Simulation summary

| Crystal | Symmetry | Case | Method | Remark | Result |
|---|---|---|---|---|---|
| Ga2AlN3 | I-4m2 | - | DFT (LDA) | - | volume per atom 11.1 Å³/atom |
| Cl₂Cs | I4/mmm, tetragonal | - | DFT-r2SCAN | without LO-TO splitting | highest optical phonon frequency at Γ 340 1/cm |
| As₃Ga₃NSb | Pmm2, orthorhombic | using the Ga₃AlNAs₃ cell parameters | DFT-HSE06 | - | computed band gap Eg 0.00 eV |
| AgC₄N₄Ni | Cmcm, orthorhombic | - | r2SCAN+D3(BJ) | - | calculated density 2.811 g/cm³; mean NN distance 1.319 angstrom; cell length a 10.17 angstrom; lattice constant b 10.24 angstrom; lattice constant c 6.144 angstrom; average distance between Ag and its 4 nearest neighbours 2.112 angstrom |
| ZnGeN2 | R-3m | - | DFT-PBEsol | - | CBM effective mass 0.42 m_e |
| Ge3Si | R3m | -1% biaxial strain in the (0001) plane | DFT-r2SCAN | - | cell length a 3.926 angstrom; lattice constant c 19.49 angstrom; calculated density 4.712 g/cm³; mean NN distance 2.404 angstrom; shortest Si–X distance (X in the first shell) 2.396 angstrom; largest Si–ligand distance in the first coordination shell 2.400 angstrom |
| NaZnBi | P63mc | - | PET-OMat-S (machine-learned potential) | - | K0 32 GPa |
| As₂BaSr₂ | P3̄m1, trigonal | - | DFT-HSE06 | - | volume per atom 36.5 Å³/atom |
| BS₃Y | C2/m, monoclinic | (001)-plane biaxial strain: +1.5% | DFT-r2SCAN | - | volume per atom 18.5 Å³/atom |
| Cu₂Ni | C2/m, monoclinic | - | DFT-PBEsol | - | volume per atom 10.9 Å³/atom |
| Ca₄LiN₆P₃ | Im3̄m, cubic | - | DFT-PBEsol | - | lowest ω_opt(Γ) (< 0 if imaginary) -596.7 1/cm |
| AlGeTa₄ | I422, tetragonal | - | DFT-r2SCAN | - | cell length a 6.287 angstrom; lattice constant c 5.111 angstrom; calculated density 13.53 g/cm³; mean NN distance 2.645 angstrom; average distance between Al and its 10 nearest neighbours 2.663 angstrom |